Relaxed structures from a DFT study of N on O's site near the interface of Al2O3 on GaN(0001)

They can include metastable forms and reference structures, such as a clean host or a free molecule. Learned potentials proposed many of the starting structures, and made any amorphous part.

A periodic cell (Al52Ga75H4N76O78, charge +3), relaxed in HSE06:
285
Lattice="11.4785 0 0 -0.4415 11.47 0 -0.3313 -0.3754 23.6772" pbc="T T T"
N 3.435 0.9 0.01
N 2.559 3.998 0.059
N 7.892 5.495 0.065
N 6.979 8.586 0.123
N 0.807 10.053 0.078
N 0.352 1.678 0.232
N 8.761 2.459 0.175
N 10.983 4.754 0.178
N 4.764 6.292 0.167
N 3.917 9.367 0.203
N 6.556 0.182 0.252
N 1.7 7.052 0.28
N 10.051 7.809 0.323
N 9.174 10.89 0.311
Ga 5.196 1.496 0.729
Ga 2.16 2.214 0.749
Ga 7.377 3.749 0.732
Ga 10.492 2.996 0.85
Ga 4.331 4.491 0.765
Ga 1.253 5.229 0.84
Ga 6.58 6.771 0.776
Ga 2.556 10.614 0.789
Ga 8.314 0.728 0.898
Ga 9.598 5.983 0.856
Ga 3.491 7.572 0.853
Ga 0.34 8.315 0.897
Ga 8.697 9.076 0.909
Ga 5.689 9.837 0.854
Ga 10.978 11.328 0.85
N 5.187 1.447 2.682
N 2.115 2.204 2.692
N 7.393 3.729 2.698
N 4.31 4.494 2.711
N 6.535 6.793 2.726
N 2.542 10.622 2.723
N 8.289 0.689 2.805
N 10.503 2.965 2.771
N 1.236 5.254 2.764
N 9.616 6.006 2.784
N 3.438 7.563 2.77
N 0.353 8.319 2.803
N 8.722 9.087 2.819
N 5.649 9.856 2.772
N 10.958 11.368 2.768
Ga 6.508 0.182 3.395
Ga 3.432 0.936 3.369
Ga 0.357 1.692 3.397
Ga 8.721 2.482 3.408
Ga 5.636 3.222 3.361
Ga 2.557 3.976 3.391
Ga 10.947 4.746 3.423
Ga 7.836 5.503 3.387
Ga 4.769 6.276 3.373
Ga 1.679 7.035 3.424
Ga 10.051 7.797 3.422
Ga 6.955 8.568 3.426
Ga 3.873 9.354 3.397
Ga 0.797 10.104 3.431
Ga 9.177 10.877 3.428
N 6.501 0.177 5.329
N 3.413 0.93 5.312
N 0.337 1.685 5.337
N 8.72 2.467 5.347
N 5.627 3.221 5.305
N 2.532 3.976 5.335
N 7.829 5.512 5.327
N 4.747 6.283 5.317
N 3.856 9.349 5.333
N 10.931 4.744 5.361
N 1.655 7.033 5.356
N 10.045 7.802 5.357
N 6.948 8.583 5.357
N 0.773 10.096 5.357
N 9.168 10.875 5.361
Ga 4.304 4.497 5.943
Ga 11.376 -0.096 5.999
Ga 8.27 0.676 5.976
Ga 5.173 1.445 5.961
Ga 2.093 2.193 5.988
Ga 10.491 2.956 5.989
Ga 7.386 3.734 5.971
Ga 1.212 5.253 6
Ga 9.592 6.016 5.977
Ga 6.511 6.792 5.966
Ga 3.421 7.559 5.965
Ga 0.331 8.31 5.994
Ga 8.725 9.085 5.986
Ga 5.619 9.866 5.974
Ga 2.533 10.62 5.981
N -0.104 -0.111 7.944
N 8.259 0.665 7.922
N 5.15 1.448 7.902
N 2.073 2.188 7.944
N 10.485 2.943 7.942
N 7.376 3.732 7.917
N 4.291 4.504 7.883
N 9.573 6.011 7.921
N 6.503 6.81 7.906
N 3.401 7.564 7.91
N 0.322 8.299 7.94
N 8.727 9.082 7.928
N 5.603 9.881 7.916
N 2.51 10.617 7.92
N 1.19 5.251 7.962
Ga 8.703 2.446 8.539
Ga 5.6 3.224 8.521
Ga 2.545 3.974 8.53
Ga 7.804 5.523 8.55
Ga 4.735 6.291 8.5
Ga 6.94 8.611 8.518
Ga 3.837 9.354 8.538
Ga 6.479 0.201 8.563
Ga 3.405 0.913 8.568
Ga 0.312 1.656 8.601
Ga 10.875 4.739 8.562
Ga 1.65 7.044 8.57
Ga 10.035 7.784 8.564
Ga 0.766 10.071 8.591
Ga 9.159 10.873 8.559
N 4.73 6.307 10.431
N 6.437 0.259 10.517
N 3.375 0.9 10.526
N 8.694 2.451 10.479
N 5.58 3.242 10.464
N 2.561 3.969 10.488
N 10.833 4.736 10.537
N 7.755 5.531 10.511
N 10.026 7.754 10.515
N 6.931 8.664 10.455
N 3.815 9.366 10.478
N 9.168 10.879 10.501
N 0.291 1.616 10.595
N 1.659 7.011 10.559
N 0.772 10.004 10.552
Ga 7.35 3.716 11.04
Ga 1.178 5.2 10.983
Ga 8.723 9.105 11.046
Ga 2.079 2.186 11.09
Ga 10.432 2.921 11.105
Ga 4.325 4.547 11.077
Ga 6.456 6.871 11.057
Ga 3.443 7.586 11.074
Ga 5.58 9.935 11.064
Ga 8.24 0.664 11.162
Ga 5.088 1.517 11.181
Ga 9.489 6.02 11.2
Ga 0.298 8.223 11.213
Ga 2.499 10.593 11.187
Ga -0.558 11.243 11.229
H 8.281 0.588 12.697
O 1.041 4.962 12.825
O 6.459 7.393 12.845
O 1.865 2.37 12.925
O 7.277 3.36 12.875
O 3.819 7.55 12.897
O 8.973 8.948 12.883
O 5.239 10.063 12.878
O 4.652 1.974 13.014
O 4.712 4.757 12.958
O -0.323 10.571 13.016
O 10.39 2.995 13.065
O 8.924 6.138 13.06
O 0.158 7.788 13.117
O 2.479 10.813 13.093
Al 8.028 7.677 13.603
Al 0.586 3.431 13.656
Al 5.61 3.324 13.775
Al 5.206 8.466 13.774
Al 8.72 2.931 13.864
Al 4.019 6.105 13.879
Al 0.822 6.336 13.888
Al 10.48 9.124 13.974
Al 4.08 10.992 13.98
Al 1.016 10.959 14.199
Al 3.016 2.311 14.291
O 8.662 1.341 14.676
Al 9.34 5.738 14.742
O 2.416 6.144 14.712
O -0.339 5.391 14.889
O 6.907 8.638 14.861
O 5.617 0.493 14.997
O 0.412 0.736 14.969
O 9.551 7.62 14.995
O 4.226 9.491 14.986
O 4.187 3.469 15.086
O 4.992 6.866 15.117
Al 10.149 0.489 15.235
O 3.191 0.741 15.18
O 6.716 3.015 15.237
O 1.424 3.102 15.207
O 8.972 4.077 15.158
O 0.621 9.481 15.222
O 9.407 10.23 15.174
Al 7.081 1.223 15.548
O 7.553 6.02 15.737
Al 7.897 9.714 15.888
Al 6.419 7.347 16.099
Al 7.496 4.271 16.31
Al 4.568 0.998 16.423
Al 0.657 1.962 16.378
Al 2.527 6.478 16.431
O 10.356 1.531 16.647
Al 4.051 9.2 16.65
O 7.297 11.181 16.558
Al -0.17 5.211 16.661
Al 4.334 3.921 16.787
O 0.808 6.682 16.828
Al 9.471 7.652 16.762
O 2.667 8.177 16.827
Al 0.877 8.68 16.793
O 7.959 8.427 17.131
O 6.168 1.498 17.19
O 9.77 5.973 17.155
O 5.932 4.522 17.392
O 3.217 5.207 17.433
O 5.343 8.161 17.361
O 3.748 10.862 17.423
O 3.845 2.356 17.488
O 0.059 3.629 17.457
O 10.669 8.731 17.475
O 1.451 1.087 17.655
O 8.585 3.861 17.774
Al 9.702 2.519 17.902
Al 7.207 0.483 18.047
Al 2.498 -0.143 18.072
O 1.432 9.716 18.342
O 8.585 1.246 18.722
Al 9.106 5.38 18.782
Al 5.12 7.746 19.074
Al 10.161 8.853 19.149
Al 5.967 4.702 19.198
O 6.045 10.824 19.203
Al 3.561 2.39 19.26
O 10.725 2.132 19.365
Al 0.395 3.488 19.355
O 2.22 3.636 19.371
Al 2.968 5.348 19.363
O 4.694 6.064 19.399
O 9.657 7.175 19.412
O 3.788 8.924 19.423
O 9.06 10.261 19.436
O 3.455 0.528 19.525
O 10.784 4.953 19.474
O 1.7 6.67 19.493
Al 1.958 8.493 19.617
Al 4.287 10.678 19.572
Al 9.857 0.644 19.758
O 4.996 3.315 19.78
O 7.582 5.208 19.75
Al 7.329 9.733 19.788
O 6.587 8.185 19.885
Al -0.127 6.598 19.968
O 0.143 8.518 20.13
O 0.699 0.416 20.578
N 1.397 -0.266 21.296
O 0.568 3.609 21.301
O 3.098 5.141 21.28
O 6.794 2.061 21.392
O 3.429 2.267 21.409
O 2.083 8.792 21.427
O 4.047 10.685 21.403
O 9.388 0.672 21.463
O 9.01 3.852 21.61
O 5.853 4.825 21.595
O 7.345 9.801 21.556
Al 5.378 3.009 21.657
Al 7.638 5.141 21.716
O 10.869 6.279 21.678
O 4.863 7.689 21.683
Al 3.259 0.509 21.816
O 8.011 6.923 21.75
O 10.027 9.195 21.797
Al 2.262 3.661 21.857
Al 6.675 8.123 21.87
Al 0.408 9.368 21.879
Al 8.38 2.161 22.001
Al 10.657 4.473 21.999
Al 4.51 5.931 21.998
Al 3.702 9.021 22.059
Al 9.619 7.456 22.184
Al 8.822 10.486 22.192
H 6.274 -0.203 22.912
H -0.05 1.332 22.896
H 1.345 6.67 22.941
N 5.276 2.874 23.653

A periodic cell (Al52Ga75H4N76O78, charge +3, net moment 2 μB), relaxed in HSE06:
285
Lattice="11.4785 0 0 -0.4415 11.47 0 -0.3313 -0.3754 23.6772" pbc="T T T"
N 2.56 3.998 0.062
N 7.893 5.492 0.066
N 6.98 8.583 0.126
N 0.805 10.044 0.081
N 6.556 0.179 0.246
N 0.35 1.674 0.232
N 8.761 2.456 0.172
N 10.984 4.752 0.179
N 4.766 6.292 0.168
N 3.919 9.367 0.2
N 1.701 7.049 0.281
N 10.05 7.804 0.328
N 9.175 10.887 0.314
Ga 5.191 1.491 0.712
Ga 2.158 2.209 0.737
Ga 7.378 3.745 0.731
Ga 10.494 2.991 0.845
Ga 4.332 4.491 0.766
Ga 1.253 5.226 0.843
Ga 6.582 6.768 0.778
Ga 2.556 10.614 0.776
Ga 8.313 0.726 0.896
Ga 9.599 5.978 0.859
Ga 3.492 7.572 0.852
Ga 0.339 8.308 0.902
Ga 8.698 9.074 0.912
Ga 5.689 9.835 0.853
Ga 10.98 11.327 0.85
N 5.184 1.444 2.669
N 2.117 2.202 2.684
N 7.393 3.727 2.697
N 4.311 4.493 2.711
N 6.535 6.791 2.727
N 2.542 10.622 2.714
N 8.288 0.687 2.804
N 10.504 2.963 2.768
N 1.237 5.253 2.766
N 9.615 6.003 2.786
N 3.439 7.563 2.769
N 0.354 8.316 2.806
N 8.722 9.085 2.821
N 5.649 9.854 2.771
N 10.959 11.366 2.768
Ga 6.506 0.182 3.391
Ga 3.432 0.935 3.364
Ga 0.358 1.69 3.393
Ga 8.722 2.48 3.406
Ga 5.636 3.218 3.357
Ga 2.558 3.973 3.388
Ga 10.947 4.742 3.424
Ga 7.835 5.5 3.387
Ga 4.769 6.275 3.374
Ga 1.68 7.032 3.425
Ga 10.05 7.795 3.424
Ga 6.954 8.567 3.427
Ga 3.872 9.354 3.393
Ga 0.798 10.103 3.429
Ga 9.176 10.876 3.427
N 6.5 0.177 5.326
N 3.413 0.929 5.309
N 0.338 1.684 5.335
N 8.721 2.466 5.346
N 5.627 3.219 5.302
N 2.533 3.974 5.333
N 7.828 5.511 5.328
N 4.746 6.283 5.317
N 3.855 9.349 5.331
N 10.931 4.742 5.361
N 1.655 7.032 5.357
N 10.045 7.801 5.359
N 6.948 8.582 5.357
N 0.774 10.095 5.356
N 9.168 10.874 5.361
Ga 4.305 4.495 5.942
Ga 8.269 0.675 5.975
Ga 5.173 1.444 5.96
Ga 2.094 2.192 5.986
Ga 10.492 2.954 5.988
Ga 7.385 3.732 5.97
Ga 1.213 5.251 5.999
Ga 9.592 6.015 5.977
Ga 6.511 6.792 5.966
Ga 3.421 7.559 5.965
Ga 0.332 8.309 5.994
Ga 8.724 9.084 5.986
Ga 5.618 9.866 5.973
Ga 2.534 10.62 5.98
Ga 10.935 11.374 5.997
N -0.103 -0.111 7.943
N 8.258 0.665 7.921
N 5.151 1.448 7.902
N 2.074 2.187 7.943
N 10.485 2.942 7.941
N 7.376 3.732 7.917
N 4.291 4.504 7.882
N 9.572 6.011 7.921
N 6.503 6.81 7.907
N 3.401 7.564 7.91
N 0.322 8.299 7.94
N 8.726 9.082 7.928
N 5.603 9.881 7.916
N 2.511 10.617 7.92
N 1.19 5.25 7.961
Ga 8.703 2.446 8.539
Ga 5.6 3.224 8.523
Ga 2.545 3.974 8.529
Ga 4.735 6.291 8.501
Ga 6.938 8.612 8.519
Ga 3.837 9.355 8.54
Ga 6.48 0.2 8.564
Ga 3.405 0.913 8.569
Ga 0.313 1.656 8.6
Ga 10.875 4.739 8.562
Ga 7.803 5.523 8.551
Ga 1.65 7.045 8.57
Ga 10.034 7.784 8.563
Ga 0.767 10.071 8.591
Ga 9.159 10.873 8.558
N 4.728 6.308 10.433
N 6.439 0.26 10.518
N 3.377 0.9 10.528
N 8.694 2.453 10.48
N 5.58 3.241 10.467
N 2.561 3.97 10.488
N 10.832 4.738 10.537
N 7.753 5.532 10.513
N 10.025 7.756 10.515
N 6.929 8.666 10.457
N 3.815 9.367 10.481
N 9.167 10.879 10.5
N 0.292 1.617 10.595
N 1.66 7.013 10.559
N 0.773 10.005 10.552
Ga 7.35 3.716 11.043
Ga 1.179 5.201 10.981
Ga 8.722 9.106 11.045
Ga 2.081 2.186 11.091
Ga 10.432 2.922 11.104
Ga 4.325 4.548 11.079
Ga 6.454 6.873 11.06
Ga 3.442 7.588 11.077
Ga 5.579 9.938 11.071
Ga 8.242 0.665 11.163
Ga 5.09 1.516 11.184
Ga 9.488 6.022 11.2
Ga 0.297 8.224 11.212
Ga 2.499 10.595 11.192
Ga -0.559 11.243 11.227
H 8.287 0.592 12.698
O 1.042 4.961 12.823
O 6.451 7.399 12.848
O 1.875 2.37 12.927
O 7.28 3.359 12.879
O 3.816 7.556 12.901
O 8.968 8.948 12.883
O 5.23 10.075 12.885
O 4.663 1.962 13.024
O 4.715 4.756 12.961
O -0.33 10.567 13.014
O 10.394 2.994 13.064
O 8.919 6.142 13.058
O 0.156 7.787 13.114
O 2.474 10.82 13.099
Al 8.02 7.68 13.604
Al 0.591 3.429 13.651
Al 5.614 3.322 13.781
Al 5.198 8.478 13.782
Al 8.725 2.931 13.865
Al 4.025 6.109 13.88
Al 0.824 6.337 13.886
Al 10.474 9.12 13.975
Al 4.076 11.014 13.993
Al 1.006 10.949 14.194
Al 3.02 2.311 14.299
O 8.667 1.343 14.683
Al 9.338 5.742 14.739
O 2.418 6.142 14.709
O -0.34 5.398 14.887
O 6.902 8.647 14.862
O 5.629 0.491 15.022
O 0.416 0.735 14.968
O 9.551 7.623 14.994
O 4.223 9.508 14.999
O 4.19 3.473 15.09
O 4.989 6.874 15.123
Al 10.152 0.489 15.242
O 3.212 0.745 15.191
O 6.719 3.016 15.244
O 1.428 3.104 15.203
O 8.975 4.08 15.157
O 0.614 9.475 15.219
O 9.406 10.231 15.175
Al 7.091 1.228 15.564
O 7.553 6.023 15.732
Al 7.895 9.72 15.891
Al 6.422 7.354 16.103
Al 7.503 4.275 16.312
Al 4.579 1.002 16.444
Al 0.66 1.968 16.373
Al 2.532 6.481 16.426
O 7.314 11.188 16.573
O 10.364 1.533 16.652
Al -0.171 5.218 16.657
Al 4.05 9.207 16.662
Al 4.342 3.929 16.788
O 0.811 6.685 16.825
Al 9.47 7.656 16.762
O 2.669 8.179 16.819
Al 0.877 8.675 16.791
O 7.953 8.423 17.125
O 6.183 1.502 17.211
O 9.769 5.977 17.154
O 5.94 4.53 17.394
O 3.224 5.214 17.431
O 5.343 8.168 17.367
O 3.86 2.364 17.499
O 0.061 3.638 17.454
O 10.668 8.733 17.478
O 3.751 10.869 17.474
O 1.469 1.107 17.644
O 8.594 3.86 17.776
Al 9.716 2.522 17.913
Al 2.469 -0.141 18.104
Al 7.231 0.492 18.066
O 1.434 9.703 18.334
O 8.616 1.244 18.74
Al 9.109 5.384 18.782
Al 5.122 7.751 19.08
Al 5.972 4.708 19.199
Al 10.161 8.858 19.154
O 6.046 10.833 19.211
Al 3.564 2.408 19.265
O 10.752 2.142 19.373
Al 0.402 3.508 19.35
O 2.224 3.65 19.365
Al 2.971 5.359 19.362
O 4.698 6.067 19.401
O 9.658 7.177 19.414
O 3.783 8.92 19.428
O 9.053 10.255 19.44
O 10.787 4.96 19.473
O 1.7 6.674 19.493
Al 4.278 10.681 19.544
O 3.42 0.539 19.565
Al 1.954 8.496 19.622
Al 9.903 0.639 19.77
O 5.004 3.321 19.783
O 7.587 5.21 19.752
Al 7.327 9.741 19.799
O 6.588 8.192 19.89
Al -0.128 6.603 19.971
O 0.143 8.517 20.139
O 0.537 0.052 20.294
N 1.233 -0.177 21.28
O 0.575 3.619 21.299
O 3.099 5.152 21.28
O 6.799 2.065 21.39
O 3.428 2.288 21.403
O 2.076 8.792 21.436
O 4.033 10.688 21.386
O 9.4 0.671 21.467
O 9.014 3.852 21.61
O 5.856 4.831 21.597
O 7.345 9.803 21.566
Al 5.387 3.018 21.658
Al 7.642 5.14 21.718
O 10.87 6.28 21.681
O 4.862 7.694 21.684
Al 3.263 0.527 21.773
O 8.01 6.922 21.752
O 10.028 9.187 21.805
Al 2.264 3.676 21.864
Al 6.676 8.125 21.873
Al 0.408 9.341 21.896
Al 8.387 2.157 21.997
Al 10.66 4.473 22.001
Al 4.512 5.937 22
Al 3.7 9.026 22.055
Al 9.616 7.451 22.19
Al 8.828 10.486 22.195
H 6.28 -0.209 22.907
H -0.033 1.301 22.894
H 1.345 6.665 22.942
N 3.095 0.52 23.648
N 5.275 2.874 23.649

A periodic cell (Al52Ga75H4N76O78, charge +5), relaxed in HSE06:
285
Lattice="11.4785 0 0 -0.4415 11.47 0 -0.3313 -0.3754 23.6772" pbc="T T T"
N 3.437 0.898 0.006
N 2.561 3.997 0.056
N 7.893 5.493 0.07
N 6.981 8.583 0.128
N 0.808 10.051 0.08
N 0.353 1.676 0.233
N 8.762 2.458 0.176
N 10.983 4.753 0.176
N 4.767 6.29 0.168
N 3.919 9.365 0.204
N 6.558 0.18 0.254
N 1.702 7.05 0.281
N 10.053 7.806 0.327
N 9.176 10.888 0.315
Ga 5.196 1.494 0.714
Ga 2.164 2.213 0.733
Ga 7.377 3.747 0.718
Ga 10.494 2.995 0.836
Ga 4.332 4.49 0.752
Ga 1.255 5.226 0.825
Ga 9.6 5.981 0.844
Ga 6.582 6.768 0.764
Ga 3.494 7.571 0.84
Ga 5.69 9.834 0.842
Ga 2.558 10.613 0.774
Ga 10.981 11.326 0.839
Ga 8.316 0.727 0.888
Ga 0.342 8.314 0.887
Ga 8.699 9.074 0.899
N 5.191 1.443 2.681
N 2.12 2.201 2.688
N 7.398 3.727 2.699
N 4.314 4.491 2.71
N 6.539 6.79 2.727
N 2.547 10.62 2.721
N 8.294 0.687 2.805
N 10.509 2.963 2.769
N 1.241 5.252 2.761
N 9.621 6.003 2.784
N 3.443 7.561 2.769
N 0.359 8.316 2.803
N 8.727 9.085 2.819
N 5.653 9.853 2.772
N 10.964 11.366 2.767
Ga 5.642 3.218 3.346
Ga 6.513 0.18 3.381
Ga 3.437 0.933 3.354
Ga 0.363 1.689 3.383
Ga 8.728 2.48 3.393
Ga 2.562 3.972 3.376
Ga 10.954 4.742 3.409
Ga 7.842 5.499 3.372
Ga 4.774 6.271 3.358
Ga 1.684 7.03 3.41
Ga 10.057 7.794 3.408
Ga 6.96 8.564 3.412
Ga 3.878 9.35 3.381
Ga 0.803 10.101 3.417
Ga 9.184 10.875 3.413
N 6.506 0.178 5.325
N 3.416 0.93 5.309
N 0.342 1.686 5.333
N 8.727 2.467 5.343
N 5.632 3.22 5.301
N 2.535 3.976 5.33
N 7.834 5.512 5.322
N 4.751 6.283 5.312
N 3.859 9.349 5.329
N 10.936 4.743 5.357
N 1.659 7.032 5.353
N 10.051 7.801 5.353
N 6.954 8.583 5.352
N 0.778 10.096 5.354
N 9.174 10.876 5.357
Ga 4.305 4.499 5.936
Ga 11.379 -0.09 5.995
Ga 8.272 0.68 5.969
Ga 5.173 1.448 5.954
Ga 2.094 2.196 5.984
Ga 10.494 2.959 5.985
Ga 7.388 3.737 5.963
Ga 1.214 5.255 5.997
Ga 9.595 6.019 5.972
Ga 6.513 6.795 5.958
Ga 3.422 7.562 5.959
Ga 0.333 8.313 5.99
Ga 8.728 9.089 5.979
Ga 5.621 9.869 5.966
Ga 2.535 10.624 5.976
N -0.091 -0.112 7.94
N 8.269 0.661 7.915
N 5.157 1.445 7.894
N 2.081 2.187 7.94
N 10.496 2.94 7.938
N 7.386 3.729 7.908
N 4.298 4.502 7.875
N 9.582 6.009 7.915
N 6.513 6.807 7.898
N 3.409 7.561 7.904
N 0.33 8.297 7.935
N 8.738 9.08 7.921
N 5.61 9.878 7.908
N 2.518 10.616 7.916
N 1.198 5.249 7.957
Ga 8.718 2.44 8.546
Ga 5.614 3.219 8.524
Ga 2.558 3.968 8.541
Ga 4.749 6.283 8.507
Ga 6.955 8.604 8.523
Ga 3.849 9.346 8.545
Ga 6.493 0.194 8.567
Ga 3.416 0.909 8.58
Ga 0.326 1.651 8.618
Ga 10.888 4.733 8.574
Ga 7.819 5.516 8.558
Ga 1.661 7.038 8.58
Ga 10.049 7.775 8.576
Ga 0.778 10.064 8.605
Ga 9.175 10.866 8.568
N 4.743 6.303 10.428
N 6.943 8.665 10.448
N 6.449 0.255 10.506
N 3.382 0.9 10.525
N 8.706 2.446 10.475
N 5.591 3.241 10.452
N 2.572 3.969 10.489
N 10.842 4.735 10.535
N 7.767 5.528 10.507
N 10.038 7.75 10.516
N 3.824 9.364 10.473
N 9.186 10.874 10.499
N 0.304 1.615 10.598
N 1.67 7.012 10.553
N 0.783 9.999 10.552
Ga 7.356 3.716 11.05
Ga 1.186 5.202 10.997
Ga 2.088 2.191 11.123
Ga 10.439 2.922 11.129
Ga 4.334 4.545 11.096
Ga 6.466 6.872 11.072
Ga 3.451 7.586 11.088
Ga 8.732 9.107 11.065
Ga 5.588 9.936 11.078
Ga 8.247 0.665 11.171
Ga 5.097 1.519 11.194
Ga 9.498 6.02 11.226
Ga 0.305 8.224 11.239
Ga 2.505 10.596 11.206
Ga -0.547 11.247 11.257
H 8.293 0.556 12.7
O 1.049 4.981 12.825
O 6.484 7.403 12.84
O 1.854 2.399 12.942
O 7.28 3.354 12.867
O 3.835 7.547 12.893
O 8.998 8.945 12.886
O 5.246 10.062 12.879
O 4.675 1.963 12.991
O 4.721 4.756 12.958
O -0.302 10.585 13.022
O 10.382 3.008 13.064
O 8.94 6.134 13.062
O 0.176 7.793 13.12
O 2.486 10.815 13.088
Al 8.048 7.68 13.623
Al 0.564 3.471 13.688
Al 5.606 3.307 13.782
Al 5.223 8.464 13.795
Al 8.707 2.931 13.882
Al 4.033 6.107 13.888
Al 0.836 6.345 13.908
Al 10.501 9.139 13.999
Al 4.084 10.995 13.982
Al 1.035 10.987 14.228
Al 2.961 2.328 14.345
O 8.656 1.329 14.665
O 2.433 6.143 14.718
Al 9.347 5.732 14.756
O -0.323 5.354 14.878
O 6.921 8.648 14.856
O 5.604 0.507 14.997
O 0.404 0.753 14.981
O 9.572 7.615 14.993
O 4.232 9.497 14.986
O 4.185 3.458 15.084
O 5.019 6.886 15.1
Al 10.144 0.494 15.249
O 3.166 0.731 15.173
O 6.728 3.014 15.225
O 1.42 3.109 15.225
O 8.98 4.072 15.169
O 0.621 9.492 15.221
O 9.412 10.233 15.177
Al 7.078 1.219 15.553
O 7.564 6.022 15.718
Al 7.903 9.72 15.895
Al 6.44 7.357 16.108
Al 7.497 4.275 16.31
Al 4.561 0.994 16.429
Al 0.637 1.975 16.407
Al 2.525 6.481 16.44
O 7.295 11.184 16.561
O 10.336 1.539 16.658
Al -0.162 5.203 16.663
Al 4.051 9.203 16.653
Al 4.332 3.921 16.788
O 0.801 6.687 16.802
Al 9.48 7.647 16.765
O 2.666 8.181 16.824
Al 0.877 8.688 16.796
O 9.774 5.964 17.142
O 7.957 8.412 17.118
O 6.163 1.502 17.188
O 5.931 4.529 17.38
O 3.215 5.205 17.433
O 5.344 8.162 17.36
O 3.74 10.866 17.423
O 3.836 2.355 17.482
O 0.073 3.627 17.462
O 10.668 8.736 17.474
O 1.444 1.088 17.667
O 8.576 3.864 17.777
Al 9.674 2.512 17.921
Al 2.491 -0.143 18.083
Al 7.198 0.486 18.053
O 1.43 9.714 18.346
O 8.572 1.242 18.739
Al 9.106 5.38 18.781
Al 5.121 7.747 19.073
Al 10.161 8.854 19.149
Al 5.967 4.703 19.187
O 6.039 10.823 19.205
Al 3.562 2.391 19.256
O 10.716 2.132 19.369
Al 0.393 3.482 19.358
O 2.222 3.634 19.384
Al 2.967 5.349 19.365
O 4.694 6.063 19.402
O 9.658 7.171 19.401
O 3.787 8.922 19.428
O 9.058 10.258 19.442
O 3.453 0.529 19.536
O 10.781 4.948 19.478
O 1.696 6.669 19.484
Al 1.956 8.49 19.618
Al 4.286 10.676 19.577
Al 9.857 0.638 19.763
O 4.999 3.315 19.771
O 7.579 5.21 19.75
Al 7.325 9.737 19.795
O 6.588 8.187 19.888
Al -0.128 6.596 19.966
O 0.139 8.517 20.134
O 0.696 0.414 20.573
N 1.392 -0.263 21.295
O 0.565 3.6 21.305
O 3.094 5.148 21.283
O 6.787 2.05 21.402
O 3.443 2.272 21.417
O 2.08 8.789 21.431
O 4.049 10.683 21.408
O 9.391 0.67 21.47
Al 5.374 3.005 21.646
O 9.005 3.849 21.613
O 5.852 4.817 21.603
O 7.341 9.801 21.564
Al 7.636 5.138 21.702
O 10.869 6.278 21.679
O 4.866 7.687 21.691
Al 3.261 0.509 21.801
Al 2.263 3.661 21.843
O 8.011 6.919 21.755
O 10.026 9.192 21.806
Al 6.676 8.12 21.862
Al 0.406 9.367 21.873
Al 8.378 2.157 21.994
Al 10.654 4.471 21.987
Al 4.512 5.93 21.991
Al 3.702 9.018 22.052
Al 9.62 7.453 22.182
Al 8.822 10.484 22.19
H 6.276 -0.205 22.913
H -0.049 1.329 22.896
H 1.347 6.67 22.941
N 5.278 2.872 23.66
